LAK on r²SCAN geometries run on a-In-Zn-O (cation ratio In:Zn = 5:1), In atom (bonded to 6 O; 3.92 Å from the defect) at interstitial H (charge -1; as H on metal; nearest metals In at 1.8 Å, In at 2.1 Å, In at 2.8 Å, In at 3.1 Å and In at 3.2 Å) (remark: such values missed their lab check, which had only other elements; a learned potential made the glass; usually not the lowest form at this charge; the sign means little, as η is near 1) finished: indium-115 quadrupolar coupling C_Q = -205 MHz
LAK on r²SCAN geometries run on amorphous In-Ga-Zn-O (In:Ga:Zn = 2:1:2), In atom (bonded to 5 O; to 6 O without the defect; 3.53 Å from the defect) at interstitial H (charge +1; as a hydroxyl; nearest metals Zn at 2.5 Å, In at 2.7 Å, Zn at 2.7 Å, In at 2.8 Å and In at 3.5 Å) (remark: such values missed their lab check, which had only other elements; a learned potential made the glass; includes a lasting rearrangement of the glass; the sign means little, as η is near 1) finished: indium-115 quadrupolar coupling C_Q = 330 MHz
r²SCAN run on amorphous In-Ga-Zn-O (In:Ga:Zn = 3:1:1), In atom (bonded to 5 O; 3.66 Å from the defect) at an O vacancy holding two H (charge 0; as two H on metals; the missing O was bonded to 3 In and 1 Zn; nearest metals In at 2.1 Å, In at 2.1 Å, Zn at 2.3 Å, In at 2.5 Å and Zn at 2.9 Å) (remark: such values missed their lab check, which had only other elements; a learned potential made the glass) finished: indium-115 quadrupolar coupling C_Q = 200 MHz, quadrupolar asymmetry = 0.49
LAK on r²SCAN geometries run on a-In-Zn-O (cation ratio In:Zn = 2:1), In atom (bonded to 5 O; to 6 O without the defect; 2.86 Å from the defect) at interstitial H (charge +1; as a hydroxyl; nearest metals Zn at 2.4 Å, In at 2.8 Å, In at 2.8 Å, In at 2.9 Å and In at 3.2 Å) (remark: such values missed their lab check, which had only other elements; a learned potential made the glass) finished: indium-115 quadrupolar coupling C_Q = -267 MHz
r²SCAN run on a-In-Ga-O (cation ratio In:Ga = 2:1), In atom (bonded to 5 O; 3.58 Å from the defect) at interstitial H (charge -1; as a hydroxyl; nearest metals Ga at 2.3 Å, Ga at 2.4 Å, In at 2.6 Å, In at 2.8 Å and Ga at 3.0 Å) (remark: such values missed their lab check, which had only other elements; a learned potential made the glass; it may ionize in a larger cell; metals trap two of the electrons, and in HSE06 such forms are almost never as stable as charge +1; includes a lasting rearrangement of the glass) finished: indium-115 quadrupolar coupling C_Q = 290 MHz, quadrupolar asymmetry = 0.54
LAK on r²SCAN geometries run on amorphous In-Zn oxide (In:Zn = 1:1), In atom (bonded to 5 O; 3.93 Å from the defect) at an O vacancy with one H 2.0 Å away (charge -1; as H on metal; the missing O was bonded to 1 In and 3 Zn; the metals nearest to the vacant site are In at 1.6 Å, Zn at 1.9 Å, Zn at 2.1 Å, Zn at 2.6 Å and Zn at 3.3 Å) (remark: such values missed their lab check, which had only other elements; a learned potential made the glass; it may ionize in a larger cell; metals trap two of the electrons, and in HSE06 such forms are almost never as stable as charge +1; the sign means little, as η is near 1) finished: indium-115 quadrupolar coupling C_Q = -166 MHz
LAK on r²SCAN geometries run on amorphous InGaZnO4, In atom (bonded to 6 O; 3.56 Å from the defect) at an O vacancy with one H 2.3 Å away (charge +1; as H on metal; the missing O was bonded to 1 In, 1 Ga and 2 Zn; the metals nearest to the vacant site are Ga at 2.0 Å, Zn at 2.2 Å, Zn at 2.4 Å, In at 3.0 Å and Ga at 3.1 Å) (remark: such values missed their lab check, which had only other elements; a learned potential made the glass) finished: indium-115 quadrupolar coupling C_Q = -102 MHz
LAK on r²SCAN geometries run on amorphous In-Ga oxide (In:Ga = 1:1), In atom (bonded to 5 O; 3.88 Å from the defect) at an O vacancy holding two H (charge 0; as two H on metals; the missing O was bonded to 3 In and 1 Ga; nearest metals In at 1.9 Å, In at 2.1 Å, Ga at 2.4 Å, In at 2.5 Å and In at 3.9 Å) (remark: such values missed their lab check, which had only other elements; a learned potential made the glass; the sign means little, as η is near 1) finished: indium-115 quadrupolar coupling C_Q = 123 MHz
r²SCAN with semicore states run on amorphous In-Ga-Zn oxide (In:Ga:Zn = 10:1:1), In atom (bonded to 5 O at 2.06 to 2.25 Å), defect-free, quenched sample 6 (remark: such values missed their lab check, which had only other elements; a learned potential made the glass) finished: indium-115 quadrupolar coupling C_Q = -241 MHz
HSE06 on r²SCAN geometries run on amorphous In-Ga-Zn-O (In:Ga:Zn = 4:1:1), In atom (bonded to 5 O; 3.11 Å from the defect) at an O vacancy holding two H (charge +2; as one H on metal and a hydroxyl; the missing O was bonded to 3 In; nearest metals In at 2.1 Å, In at 2.1 Å, In at 2.2 Å, In at 3.0 Å and In at 3.5 Å) (remark: such values missed their lab check, which had only other elements; a learned potential made the glass; the structure isn't a minimum in HSE06) finished: indium-115 quadrupolar coupling C_Q = -291 MHz
LAK on r²SCAN geometries run on amorphous In-Ga oxide (In:Ga = 3:1), In atom (bonded to 6 O; 3.95 Å from the defect) at an O vacancy holding one H (charge +1; as H on metal; the missing O was bonded to 3 In and 1 Ga; nearest metals In at 2.0 Å, In at 2.4 Å, Ga at 2.5 Å, In at 2.6 Å and In at 2.8 Å) (remark: such values missed their lab check, which had only other elements; a learned potential made the glass; includes a lasting rearrangement of the glass; the sign means little, as η is near 1) finished: indium-115 quadrupolar coupling C_Q = 184 MHz
HSE06 on r²SCAN geometries run on amorphous In2O3, In atom (bonded to 6 O; 3.49 Å from the defect) at an O vacancy holding two H (charge 0; as two H on metals; the missing O was bonded to 3 In; nearest metals In at 2.2 Å, In at 2.3 Å, In at 2.4 Å, In at 3.2 Å and In at 3.2 Å) (remark: such values missed their lab check, which had only other elements; a learned potential made the glass) finished: indium-115 quadrupolar coupling C_Q = 96 MHz
HSE06 on r²SCAN geometries run on amorphous In-Zn oxide (In:Zn = 1:2), In atom (bonded to 5 O; 2.12 Å from the defect) at an O vacancy (charge +2; the missing O was bonded to 2 In and 1 Zn; nearest metals In at 2.1 Å, Zn at 2.2 Å, In at 2.3 Å, Zn at 2.6 Å and Zn at 3.2 Å) (remark: such values missed their lab check, which had only other elements; a learned potential made the glass; the sign means little, as η is near 1) finished: indium-115 quadrupolar coupling C_Q = 270 MHz
LAK on r²SCAN geometries run on amorphous In-Ga-Zn-O (In:Ga:Zn = 2:3:1), In atom (bonded to 6 O; 3.12 Å from the defect) at an O vacancy holding two H (charge 0; as two H on metals; the missing O was bonded to 1 In and 2 Ga; nearest metals In at 1.9 Å, Ga at 2.0 Å, Ga at 2.5 Å, Ga at 3.2 Å and Ga at 3.6 Å) (remark: such values missed their lab check, which had only other elements; a learned potential made the glass; includes a lasting rearrangement of the glass) finished: indium-115 quadrupolar coupling C_Q = -69 MHz
LAK on r²SCAN geometries run on amorphous In-Ga-Zn-O (In:Ga:Zn = 1:1:2), In atom (neighbours O at 2.07, 2.17, 2.40, 2.42 and 2.55 Å; H at 1.73 Å; nearest metal Zn at 3.21 Å; 1.73 Å from the defect) at an O vacancy holding two H (charge 0; as two H on metals; the missing O was bonded to 2 In and 2 Zn; nearest metals Zn at 1.8 Å, In at 2.2 Å, In at 2.4 Å, Zn at 2.6 Å and Ga at 3.3 Å) (remark: such values missed their lab check, which had only other elements; a learned potential made the glass) finished: indium-115 quadrupolar coupling C_Q = -503 MHz, quadrupolar asymmetry = 0.46
r²SCAN with semicore states run on amorphous In-Ga-Zn-O (In:Ga:Zn = 5:1:6), In atom (bonded to 6 O at 2.10 to 2.25 Å), quenched sample no. 6, free of defects (remark: such values missed their lab check, which had only other elements; a learned potential made the glass; the sign means little, as η is near 1) finished: indium-115 quadrupolar coupling C_Q = -174 MHz
LAK on r²SCAN geometries run on amorphous In-Ga-Zn-O (In:Ga:Zn = 2:1:3), In atom (bonded to 5 O at 2.09 to 2.19 Å), quenched sample no. 5, free of defects (remark: such values missed their lab check, which had only other elements; a learned potential made the glass) finished: indium-115 quadrupolar coupling C_Q = 283 MHz
LAK on r²SCAN geometries run on amorphous In-Ga oxide (In:Ga = 1:2), In atom (bonded to 6 O and 1 H; to 6 O without the defect; 1.97 Å from the defect) at interstitial H (charge -1; as H on metal; nearest metals In at 1.8 Å, In at 2.0 Å, Ga at 2.7 Å, Ga at 2.9 Å and Ga at 3.0 Å) (remark: such values missed their lab check, which had only other elements; a learned potential made the glass; usually not the lowest form at this charge) finished: indium-115 quadrupolar coupling C_Q = 140 MHz